vanadium zirconium titanium nitride (VZrTiN₃) [P3m1, trigonal], +4.5% shear strain between [11-20] and [0001] by MACE-MPA-0 (machine-learned potential) => energy relative to the unstrained cell 8.762 meV/atom, shear stress 6.231 GPa
ScIn7N8 [C2/m], -1% uniaxial strain along [001] by PET-OMat-S (machine-learned potential) => energy relative to the unstrained cell 0.904 meV/atom, uniaxial stress, positive in tension -2.340 GPa
Pt₃TeS₂Se₃, sheet, -1% biaxial strain in its plane by DFT (LDA) => energy relative to the unstrained cell 2.848 meV/atom, mean in-plane stress, positive in tension -1.013 N/m
TiTaSiGe [Pmmm, orthorhombic], +1% uniaxial strain along [100] by PET-OMAD-S (machine-learned potential) => energy relative to the unstrained cell 0.470 meV/atom, uniaxial stress, positive in tension 0.900 GPa